r2SCAN predicts that the (100) face of Fe5Co4 intermetallic (space group I4/mmm) has a surface energy γ of 2.88 J m-2.
r2SCAN gives the (001) face of LaNi4Sb3O12 (space group P1) (remark: may be polar) a surface energy γ of 1.08 J m-2.
r2SCANh predicts that Zn8NiTa15N32 (zinc nickel tantalum nitride) (space group C2) has a calculated band gap of 0.00 eV.
r2SCAN gives a neutral tungsten-site vacancy in wolframite-type magnesium tungstate (space group P2/c) a vacancy-induced change in total magnetic moment of 0.00 μ_B.